Simulation summary

At the PBEsol level, As replacing Se (site 1 of 2) in Pb4SSe3 (space group R-3m, rhombohedral) (1 in every 12 substituted) shows a substitution energy of 1.52 eV.